formula; space group; system; method; remark; [ρ(B) − ρ(0)]/ρ(0) (orbital, B ⊥ J, mean of three axes, Bλ = 100 T nm) [%]; [ρ(B) − ρ(0)]/ρ(0) (orbital, B ⊥ J, mean of three axes, Bλ = 1000 T nm) [%]; longitudinal orbital MR ratio [ρ(B) − ρ(0)]/ρ(0) at Bℓ = 100 T nm, three-axis mean [%]; longitudinal orbital MR ratio [ρ(B) − ρ(0)]/ρ(0) at Bℓ = 1000 T nm, three-axis mean [%]
NbIr; Pmma; r2SCAN structure, axes b < c < a; LAK + Boltzmann transport with a constant mean free path; not checked against measurements; 2.3; 42; 0.62; 9.3
Y3Pd4; R-3; r2SCAN structure; r2SCAN + Boltzmann transport with a constant mean free path; not checked against measurements; 3.1; 61; 1.7; 29